Calculated properties

* intermetallic ZrInSn [Cmcm], neutral Va(In) center, relative to the pure elements, supercell of 36 atoms: DFT-r2SCAN ΔEf 1.29 eV
* intermetallic Fe4Co3PtNi2(010) surface [Amm2], 5.4 Å thick: DFT-PBEsol maximum spin magnetic moment on a single atom 2.944 μ_B
* In4P2AsSb [Pmm2]: DFT-r2SCAN unit-cell edge length a 4.325 Å, b 17.37 Å, unit-cell edge length c 6.092 Å
* intermetallic FeCo3Ga2(101) surface [P4/mmm], 10.8 Å thick: DFT-r2SCAN N(E) within ~0.2 eV of EF 0.430 states/eV per atom, maximum spin magnetic moment on a single atom 3.169 μ_B
* Na2TlSbI6 [R3], Mg(Na) center (site 1 of 2), site fraction 1/8: DFT-r2SCAN total spin magnetic moment of the cell 1 μ_B, maximum spin magnetic moment on a single atom 0.166 μ_B
* lanthanum nickel gold arsenide La2Ni3AuAs4 [P-4m2]: DFT-PBEsol N(E) within ~0.4 eV of EF 0.444 states/eV per atom
* Sb4SeTe5 [Imm2]: DFT-r2SCAN (remark: doubtful: it includes the strain energy of another functional's geometry) formation energy 0.04 eV/atom
* magnesium chromium gallium sulfide MgCrGaS4 [Imma], neutral Va(Cr) center, calculated in a cell of 28 atoms: DFT-r2SCAN (remark: doubtful) total spin magnetic moment of the cell 6 μ_B
* yttrium scandium nitride Y5ScN6 [C2/m]: DFT-HSE06 theoretical largest energy gap near the Fermi level 1.051 eV, theoretical energy separation between the highest filled and lowest empty states 1.051 eV
* intermetallic ZrCoPt2 [P4/mmm], Ir(Pt) center, site fraction 1/16: DFT-r2SCAN N(E) within ~0.4 eV of EF 0.375 states/eV per atom, spin polarisation of the electronic states near the Fermi level -59.23 %, total spin magnetic moment of the cell 8.266 μ_B, maximum spin magnetic moment on a single atom 1.404 μ_B
* Nb4Pt5 [I4/mmm]: PET-OMat-S (machine-learned potential) C44 104.5 GPa, largest normal-mode wavenumber at the simulation cell's Brillouin-zone center 247.6 cm⁻¹, ν_VRH 0.339, isotropic aggregate VP 4.643 km s⁻¹, shear sound speed (polycrystalline) 2.291 km s⁻¹, Debye temperature (elastic) 299.9 K
* tantalum cobalt silicide TaCoSi [Pnma], neutral Va(Co) center, calculated in a cell of 24 atoms: DFT-r2SCAN mean outward relaxation of the nearest neighbours around the defect -0.021 Å, maximum change in position of a host atom 0.164 Å
* CaCuSn [P4/nmm], (100) surface, 8.9 Å film: SOGGA N(E) within ~0.2 eV of EF 0.669 states/eV per atom
* Be3ZnSeTe3 [Pmm2]: DFT-r2SCAN theoretical band gap Eg 1.91 eV
* yttrium scandium aluminum nitride YSc3Al2N6 [P2/m], neutral Va(Sc) center (site 2 of 2), relative to the pure elements, supercell of 24 atoms: DFT-r2SCAN (remark: doubtful: a reported test of magnetic order or of stability may not show what is said of it) ΔEf 8.60 eV
* TiPd2In [Fm-3m]: DFT-r2SCAN N(E) within ~0.2 eV of EF 0.803 states/eV per atom, Fermi velocity averaged over the Fermi surface 3.200 10⁵ m/s
* In2TeSe [P-3m1]: rev-vdW-DF2 V/N 33.1 Å³ per atom
* NbRhPt3, (001) film, about 8 Å thick ({110} on the underlying tetragonal axes): DFT-HSE06 N(E) within ~0.2 eV of EF 0.506 states/eV per atom
* Ga4PAs2Sb [Amm2], neutral Sb vacancy, 32-atom cell: DFT (LDA) (remark: doubtful: the moment doesn't fit the electron count, so bands are partly filled on this k-mesh) total spin magnetic moment of the cell 0.564 μ_B, maximum spin magnetic moment on a single atom 0.054 μ_B
* Cs2RbNa15As6 [P31m]: DFT-r2SCAN (remark: doubtful: the gap is so narrow that the bands may be inverted) electron band mass 0.09 m_e
* GaSF [P3m1]: HSE06+D3(BJ) (remark: doubtful: it includes the strain energy of another functional's geometry) formation energy -1.60 eV/atom
* Ni3Cu5 [Fmmm]: DFT-r2SCAN N(E) within ~0.4 eV of EF 1.011 states/eV per atom
* intermetallic HfTa5Mo4 [P4/mmm]: r2SCAN+SOC (remark: doubtful: it includes the strain energy of another functional's geometry) formation energy -0.13 eV/atom
* intermetallic Mg5Y(10-10) surface [R32], 9.6 Å thick: vdW-DF-C09 (remark: doubtful: it includes the strain energy of another functional's geometry) specific surface energy 1.05 J/m²